* initially bare Mo(100), after adsorbing 1.3 F per nm², removal of one surface atom as Mo(g), 0.79 nm² cell: r2SCAN+rVV10 (remark: not checked against measurements; a rebuilt layer, which a real surface needn't reach; an upper bound; r2SCAN+rVV10's magnetism here may be an artefact) energy of removal at the most favourable site found, using surface ligands where any are needed 6.44 eV
* tetragonal Hf₀.₅Zr₀.₅O₂:Sn (P42/nmc, Sn at 37.5% of cations), stress-free, one quasi-random Sn12Hf10Zr10O64 cell: r2SCAN+rVV10 effective coordination number (ECN) of Sn 5.7, average bond length of Sn 2.062 angstrom, effective coordination number (ECN) of Hf 5.9, average bond length of Hf 2.105 angstrom, effective coordination number (ECN) of Zr 6.2, average bond length of Zr 2.137 angstrom
* V_O–S complex near the a-SiO₂/a-InGaZnO₄ interface, model 2, 0.4 Å into the amorphous SiO2 from interface 1: HISS (remark: one site in one model; includes a wider rearrangement of the stack; not checked against measurements) passivation reaction energy (negative if exothermic) exchanging atoms with orthorhombic S8 (Fermi level at mid-gap of amorphous InGaZnO4) -0.99 eV, ΔE for passivation by H₂S with H₂ released, negative if exothermic, EF at mid-gap of a-InGaZnO₄ -0.49 eV
* Si₃N₄ capped with SiO₂, N atom (bonded to 3 Si at 1.70 to 1.79 Å; 3.4 Å from the defect's centre; 3.7 Å into the amorphous Si3N4 from the interface) at a Si dangling bond (backed by two N and one O) (charge 0; spin moment 1 μB; 0.7 Å into the amorphous Si3N4 from the interface) in a stack: HSE06 ΔSCF (remark: atoms' shifts narrowly missed their lab check; one small model of the interface; the mean of any spin-split line) nitrogen 1s binding energy minus its average over the interior of the amorphous Si₃N₄ lacking the defect 0.31 eV
* monoclinic ZrO₂, N interstitial defect, charge -2, spin 1/2, about C1 symmetry, nucleus: O with 4 Zr at 2.11 to 2.27 Å, 2.67 Å from the atom with the most spin: HSE06 (remark: this charge is never the stable one) Np↑ − Np↓ in the atom's PAW sphere 0.010 electrons
* O vacancy with 2 N in place of 2 O beside it near the interface of amorphous Al₂O₃ on amorphous InGaZnO₄, 0.7 Å into the amorphous InGaZnO4 from interface 2: TASK (remark: one site in one model; a metastable level in HSE06; the glass itself may hold the carrier; the defect moves or rebonds away from this site; includes a wider rearrangement of the stack; the same calculation in HSE06 missed its lab check) (+2/+1) charge transition level above the VBM of amorphous InGaZnO₄ 0.45 eV
* freestanding ZrO₂ membrane with (101) faces and 6 cation layers, derived from the tetragonal P42/nmc polymorph, indexed on a 3.6 × 3.6 × 5.2 Å cell, bare, doped with 1 Ge for Zr per 45 Å² cell, dopants in the second cation layer: one-shot HSE06 on r2SCAN+rVV10 orbitals and geometries (remark: not checked against measurements; the k-mesh can miss a band edge) ionization energy of the surface near the dopants 7.67 eV, ionisation energy of the far face 7.88 eV, surface electron affinity on the side of the slab closer to the dopants 2.17 eV, electron affinity Eea of the film face away from the dopants 2.39 eV, computed band gap (counting any surface states) 5.49 eV
* Ta (space group Im3̄m, No. 229), random distribution of interstitial nitrogen, 12.0 per 100 lattice sites: LDA on PBEsol geometries density of states at the Fermi level 0.87 states/(eV atom)
* non-crystalline AlF₃, ligand transfer F* + Hhfac → hfac* + HF, which hands hfac to a top Al atom (originally bonded to 5 F), 1.39 nm² cell: transition-state theory on r2SCAN+rVV10 (remark: this method missed its lab check on barriers; a higher saddle may lie on the way; a lower path may exist; one site of one small amorphous model; the barrier may be largely the molecule's release from another site; the products lie above the transition state) log10 of the rate constant (s⁻¹) from the adsorbed state at 150 °C -6.3, log10 of the rate constant (s⁻¹) from the adsorbed state at 250 °C -2.5, log10 of the rate constant (s⁻¹) from the adsorbed state at 350 °C 0.1
* one Sn atom on free-standing pristine monolayer 1H-MoTe2, at the transition state for passing through: r2SCAN+rVV10 (remark: the top is a crossing of two electronic states) sheet deformation energy 5.77 eV
* 8-formula-unit anatase TiO₂ cell containing 1 substitutional La_Ti and 1 interstitial H_i, lowest arrangement found, stress-free: LDA (remark: the same calculation in r2SCAN+rVV10 missed its lab check; the rutile cell is partly reconstructed; these methods wrongly put other TiO2 phases below rutile) energy difference ΔE relative to the rutile structure -69.2 meV per formula unit
* gas-phase reaction TeHEt → Te + C2H6: CCSD(T)//PBE0-D3(BJ) (remark: not checked against measurements; spin-orbit coupling is treated only roughly) heat of reaction at 298 K (ΔH, negative if exothermic) 68.4 kJ mol⁻¹
* OH/H-terminated Ge(100)-(2×1) (one of each per dimer, all OH on the same side of the dimer row), band of the antisymmetric C-H stretch of CH3 bonded to N (the highest in wavenumber of 3 such; one mode per cell) at the reacting site after the step O-H* + Hf(NEtMe)4 → O-Hf(NEtMe)3* + HNEtMe, 1.3 nm² cell: PBEsol (remark: the product may have lower forms) ν̃_harm 3024 cm⁻¹
* Ti vacancy in a stack of orthorhombic Hf0.5Zr0.5O2 between TiN(111) electrodes, in the electrode's outer plane at interface 1, at a site bonded to 3 N + 1 O + 1 Zr, 6.3×10¹³ per cm²: PBEsol (remark: one site in one model; the defect moves or rebonds away from this site; includes another atom's leaving its site; includes a wider rearrangement of the stack; another form of the defect shifts it differently; the oxide holds a little charge at the Fermi level; only its sign was checked against measurements) shift in electron barrier height (positive if the EWF increases) 0.22 eV
* the Σ13 (31-40) twin boundary in WC-type WC: r²SCAN r_void,max (void center to nearest nucleus) 2.01 angstrom
* Si(111), with one H on each top Si atom, etch step (*Si)GeH2F → *SiF + GeH2(g) (GeH2 leaving), 1.15 nm² cell: r2SCAN+rVV10 (remark: its k-points omit Γ, so the gap may be too wide) vacuum-aligned HOMO level of the starting slab -5.24 eV, lowest unoccupied level of the slab relative to the vacuum level before reaction -3.81 eV, highest occupied orbital energy ε_HOMO of the slab relative to E_vac (post-step, any volatile product removed) -5.25 eV, E_LUMO of the reacted slab (E_vac = 0, any gas product removed) -3.83 eV
* CF/a-SiO₂ with 4.1 surface OH groups per nm², coverage 0.69 per nm², reacted: split into CO (with O from the surface, on Si) and F (on Si), 1 C-F bond opened: RPBE-D3//r2SCAN+rVV10 (remark: the same calculation in r2SCAN+rVV10 missed its lab check; one small patch, and a learned potential made the glass; the surface is metastable, as it has a lower form; other products may be lower) reactive chemisorption energy, gas-phase reference (negative = exothermic) -2.45 eV
* dissociation of Ta(CH₃)(NH₃)Cl₂* into Ta(CH₃)(NH₂)Cl₂* and H* on N-terminated ε-TaN(101̄1): rev-vdW-DF2 d(N–H) at the transition state for the bond being cleaved 1.38 angstrom, imaginary frequency of the transition state (magnitude, rigid slab) 1439 cm⁻¹, transition-state net Bader charge of the adsorbate 0.05 e, zero-point energy correction to the forward activation energy -0.19 eV
* Ru(MeCp) adsorbed on Ru(0001): optB88-vdW//rev-vdW-DF2 (remark: the same calculation in rev-vdW-DF2 missed its lab check) formation energy referenced to solid Ru and gas-phase CH₄ and H₂ 5.25 eV
* the reaction Rh(CH3NC(CH3)NCH2)(CO)2* → Rh(CO)2* + CH3NC(CH3)NCH2* on Rh(111): r2SCAN+rVV10//rev-vdW-DF2 (remark: this method puts whole depositions too far uphill; a bond is so stretched that an adsorbate may be little more than its pieces; a ligand is bound by another atom than usual; the slab's lower magnetic state isn't used) reaction energy relative to isolated adsorbed species, without coadsorbate interactions -0.20 eV
* non-crystalline HfO₂ carrying 6.7 OH per nm² of surface, N atom (bonded to N, and to Hf of the surface) of intact adsorbed N2O, coverage 0.84 per nm²: HSE06 ΔSCF on r2SCAN+rVV10 geometries (remark: not checked against measurements; one small patch, and a learned potential made the glass; less sure, as electrons probably drifted into a level that the hole pulls down) N 1s binding energy minus that of N bonded to N in gaseous N₂O -1.68 eV
* CH₃OH surface species on NiSi(010) with Ni and Si in the outermost layer (axis lengths b < a < c): rev-vdW-DF2 closest O(ads)–Si(surf) contact 1.89 angstrom, maximum C-H bond length within the adsorbate 1.10 angstrom, intra-adsorbate C–O bond length 1.46 angstrom, intra-adsorbate O–H bond length 1.02 angstrom
* bare Co(0001), C atom (bonded to H, C and N, and to Co of the surface; one of 2 alike) of intact adsorbed pyrrole, coverage 1.19 per nm²: PBEsol ΔSCF on r2SCAN+rVV10 geometries (remark: not checked against measurements) core-level C 1s binding-energy shift (relative to C bonded to H, N and C in gaseous pyrrole, after adding the adsorbate-free surface's work function) -0.32 eV
* gas-phase release of a singly charged iodine cation from AlBr₂I⁺ to form AlBr₂: ωB97M-V//ωB97X-D3(BJ) (remark: not checked against measurements) ΔE_diss(0 K) 3.89 eV
* 180° ferroelectric domain wall on (100) in tetragonal BaTiO₃, at -2% biaxial strain across the polar axis: PBEsol (remark: not checked against measurements) DW energy 22.2 mJ/m², Peierls energy barrier for one-step translation of the whole domain wall 91.8 mJ/m², polarization change across the domain wall 93.8 μC/cm2
* bare Cu(111), MoOCl4 adsorbed, 0.88 nm² cell: transition-state theory on r2SCAN+rVV10 Ea(molecular desorption, 250 °C) in the Arrhenius rate law 2.91 eV, log10 of the prefactor of molecular desorption in s⁻¹ at 250 °C 17.0, log10 of the rate coefficient for molecular desorption in s⁻¹ at 150 °C -17.7, log10 of the rate coefficient for molecular desorption in s⁻¹ at 250 °C -11.0, log10 of the rate coefficient for molecular desorption in s⁻¹ at 350 °C -6.6, log10 of the rate coefficient for molecular desorption in s⁻¹ at 450 °C -3.3
* aqueous conversion of [NbO(C4H4O6)(OH)2]⁻ (distorted octahedral, singlet, ligand bound by 1 alcohol OH and 2 carboxyl O, protonated at alcohol O and coordinated alcohol O) to [NbO(C4H4O6)(OH)2]⁻ (octahedral, singlet, ligand bound by 1 alcohol O and 2 carboxyl O, protonated at alcohol O and carboxyl O), ligand, in any protonation state: L-tartrate: LC-ωPBE-D3(BJ)/SMD//B3LYP-D4 with no outer waters (remark: not checked against measurements) ΔG° at 25 °C 1.3 kJ mol⁻¹
* Σ53 (6-41)[11-2] symmetric tilt grain boundary in bcc W: LAK + Landauer transport (remark: the same calculation in r2SCAN missed its lab check) area-specific resistance 1.54 fΩ m², average electron reflection coefficient 52.8 %, G/A (Landauer) 0.3427 ×10¹⁵ S/m²
* the gas-phase dissociation AsI2 → AsI + I: CCSD(T)//ωB97X-D3(BJ) (remark: not checked against measurements) D_0 1.86 eV
* amorphous Ga-Zn-O with Ga:Zn = 1:1, O atom (neighbours Ga at 1.85 Å (which has 3 O), Ga at 1.89 Å (4 O), Zn at 1.93 Å (4 O); 3.13 Å from the defect) at an O vacancy (charge +1; the missing O was bonded to 2 Ga and 1 Zn; nearest metals Ga at 1.9 Å, Ga at 1.9 Å, Ga at 3.5 Å, Ga at 3.6 Å and Zn at 3.6 Å): HSE06 on r2SCAN geometries (remark: a learned potential made the glass; the structure isn't a minimum in HSE06; this form is never the stable one in HSE06) local s spin magnetization inside the PAW sphere 0.005 electrons, np↑ − np↓ within the atomic PAW sphere 0.056 electrons
* 2H-MoTe2 (space group P63/mmc), Y on Mo's site: r2SCAN+rVV10 with HSE06 band edges (remark: a charge may not be stable; this method missed its lab check) lowest stable charge state q -3 e
* vacant O site near the junction of GeO₂ with the (001) surface of Ge, 4.9 Å into the amorphous GeO2 from interface 2, at a site bonded to 2 Ge: HSE06 (remark: one site in one model; this method missed its lab check) defect effective U parameter centered on charge state -1 -0.90 eV